| Compound | Case | Theory | Remark | Result |
|---|---|---|---|---|
| near-interface Si dangling bond with two C and one N back-bonds at nitrided SiO2 on 4H-SiC(11-20) | 0.6 Å into the 4H-SiC from interface 2, total charge 0, reaction: Si• + H2O → Si-OH + H | LC-ωPBE | one path at one site in one model; the bonds that change differ from those named; an end point may not be fully relaxed; not checked against measurements | TS energy referenced to the separated reactants, neutral dangling bond and gas-phase H2O 1.08 eV; final-state energy relative to the isolated neutral dangling bond and gas-phase H2O 0.06 eV |
| SiO2/Si0.75Ge0.25(110) interface with the Si0.75Ge0.25 strained to Si | Si dangling bond (backed by three Si, a centre of the Pb family) near the interface, 0.9 Å into the Si0.75Ge0.25 from interface 1, total charge 0, reaction: Si• + H2O → Si-OH + H | r²SCAN+rVV10 | one path at one site in one model; the bonds that change differ from those named; the released atom ends up bonded, not free; not checked against measurements | TS energy referenced to the separated reactants, neutral dangling bond and gas-phase H2O 0.43 eV; final-state energy relative to the isolated neutral dangling bond and gas-phase H2O -0.33 eV |
| a Ga dangling bond (backed by two As and one O) near the interface of Al2O3 on cation-terminated In0.5Ga0.5As(001) | 0.5 Å into the In0.5Ga0.5As from interface 1, the upper cation-terminated (001) face of In0.5Ga0.5As against Al2O3, total charge 0, reaction: Ga• + H2O → Ga-OH + H | RPBE | one path at one site in one model; the released atom ends up bonded, not free; not checked against measurements | TS energy referenced to the separated reactants, neutral dangling bond and gas-phase H2O 1.14 eV |
| Si(110)/SiO2 system | Si dangling bond (backed by three Si, a centre of the Pb family) near the interface, 0.7 Å into the Si from interface 2, total charge 0, reaction: Si• + H2O → Si-OH + H | r2SCAN | one path at one site in one model; the bonds that change differ from those named; the released atom ends up bonded, not free; not checked against measurements | TS energy referenced to the separated reactants, neutral dangling bond and gas-phase H2O 1.06 eV |
| a Ge dangling bond (backed by two Ge and one O) near the interface of GeO2 on Ge(001) | 0.9 Å into the Ge from interface 1, total charge 0, reaction: Ge• + H2O → Ge-OH + H | HSE06 | one path at one site in one model; the released atom ends up bonded, not free; an end point may not be fully relaxed; more than one step, with one saddle converged; not checked against measurements | TS energy referenced to the separated reactants, neutral dangling bond and gas-phase H2O 1.92 eV |
| Ge DB backed by three Ge atoms near the Ge(001)/Al2O3 interface | 0.6 Å into the Ge from interface 2, the lower (001) face of Ge against Al2O3, total charge 0, reaction: Ge• + H2O → Ge-OH + H | r²SCAN+rVV10 | one path at one site in one model; the bonds that change differ from those named; the released atom ends up bonded, not free; not checked against measurements | TS energy referenced to the separated reactants, neutral dangling bond and gas-phase H2O -0.71 eV |
| Si(001)/Si2N2O system | Si dangling bond (backed by three Si, a centre of the Pb family) near the interface, 0.8 Å into the Si from interface 1, total charge 0, reaction: Si• + H2O → Si-OH + H | r²SCAN+rVV10 | one path at one site in one model; the bonds that change differ from those named; the released atom ends up bonded, not free; not checked against measurements | TS energy referenced to the separated reactants, neutral dangling bond and gas-phase H2O 0.71 eV |
| DB_Si (Ge2O back-bond configuration) near the Si0.75Ge0.25(001)/SiO2/HfO2 interface (Si0.75Ge0.25 at the in-plane lattice constant of Si) | 0.4 Å into the Si0.75Ge0.25 from interface 4, the lower (001) face of Si0.75Ge0.25 against SiO2, total charge 0, reaction: Si• + H2O → Si-OH + H | HISS | one path at one site in one model; the released atom ends up bonded, not free; more than one step, with one saddle converged; not checked against measurements | TS energy referenced to the separated reactants, neutral dangling bond and gas-phase H2O 0.66 eV |
| Si(001)/Si4O5N2 system | Si dangling bond (backed by three Si, a model of the Pb1 centre) near the interface, 1.0 Å into the Si from interface 2, total charge 0, reaction: Si• + H2O → Si-OH + H | HSE06 | one path at one site in one model; the bonds that change differ from those named; the released atom ends up bonded, not free; not checked against measurements | TS energy referenced to the separated reactants, neutral dangling bond and gas-phase H2O 1.28 eV; final-state energy relative to the isolated neutral dangling bond and gas-phase H2O 0.81 eV |